interstitial N near the interface of amorphous HfO2 on amorphous In3GaZn2O8, 0.6 Å into the amorphous In3GaZn2O8 from interface 2, bonded to 2 O at charge +3, bonded to 2 Hf + 1 In + 1 O at charge -1
functional: HISS
remark: one site in one model; includes a wider rearrangement of the stack; not converged with the cell's size; the same calculation in HSE06 missed its lab check
+3/+2 CTL referenced to the VBM of amorphous In3GaZn2O8: 1.65 eV